DFT results

formula & case & functional & remark & result \\
\hline
a Si vacancy near the interface of SiO2 on Si(111) & 4.7 Å into the Si from interface 2, at a site bonded to 4 Si & r2SCAN & one site in one model; one charge is only metastable; a nearby site is lower; a lower state of another sort isn't counted; includes a wider rearrangement of the stack; its rebonding leaves an atom further out short of a bond; not converged with the cell's size; the same calculation in HSE06 missed its lab check & +2/+1 trap level above the silicon valence band edge -0.53 eV \\
Ge on Si's site near the interface of HfO2/SiO2 on Si(001) & 1.2 Å into the amorphous SiO2 from interface 2, the first interface of SiO2 with HfO2, at a site bonded to 4 O & HISS & one site in one model; a metastable level in HSE06; includes a wider rearrangement of the stack; the same calculation in HSE06 missed its lab check & -1/-2 trap level above the silicon valence band edge 0.19 eV \\
a Si vacancy near the interface of Si3N4 on Si(001) & 1.2 Å into the Si from interface 1 & HISS & one site in one model; one charge is only metastable; the defect moves or rebonds away from this site; includes a wider rearrangement of the stack; the same calculation in HSE06 missed its lab check & +2/+1 trap level above the silicon valence band edge -0.12 eV \\
interstitial H near the interfaces of the ZrO2/SiO2 stack on Si(001) & 0.7 Å into the amorphous SiO2 from interface 1, the upper (001) face of Si against SiO2, bonded to 2 Si at charge +1, bonded to 1 Zr at charge -1 & r2SCAN & one site in one model; a metastable level in HSE06; its rebonding leaves an atom further out short of a bond; its depth differs with its charge; the same calculation in HSE06 missed its lab check & +1/0 trap level above the silicon valence band edge 0.50 eV \\
O interstitial close to the Si(001)/HfO2 interface & 0.7 Å into the Si from interface 1, the upper (001) face of Si against HfO2, bonded to 2 Si at charge 0, bonded to 1 Hf + 2 Si at charge -2 & HSE06 & one site in one model; a metastable level; not converged with the cell's size; this method missed its lab check & -1/-2 trap level above the silicon valence band edge 0.46 eV; trap level depth E_c − E_t for the -1/-2 transition, relative to E_c of silicon 0.66 eV; defect level (-1/-2) above E_V of a-HfO2 2.64 eV; depth of the (-1/-2) defect level below the conduction band edge of amorphous HfO2 2.91 eV \\
a Si vacancy near the interface of Si4O5N2 on Si(001) & 7.7 Å into the Si from interface 1, at a site bonded to 4 Si & HISS & one site in one model; a broken-symmetry spin state; the same calculation in HSE06 missed its lab check & 0/-1 trap level above the silicon valence band edge 1.10 eV \\
H interstitial close to the Si(001)/Si2N2O interface & depth 0.5 Å in Si (interface 1), bonded to 1 Si in charge state +1 and to 1 Si in charge state -1 & TASK & one site in one model; a metastable level in HSE06; not converged with the cell's size; the same calculation in HSE06 missed its lab check & 0/-1 trap level above the silicon valence band edge 0.16 eV \\